DFT results

Compound; Space group; Functional; Volume [A^3/atom]
monoclinic GePbSi₂C₃Sn; Cm; vdW-DF3-opt1; 15.9
tetragonal Ba₂SeH₂; I4/mmm; HSE; 24.2
hexagonal WV₂C₂Si; P6₃/mmc; PET-OMat-S (machine-learned potential); 11.2
tetragonal Cd₄AsPAt₂; I-4; PET-MAD-S 1.6+D3(BJ) (machine-learned potential); 33.4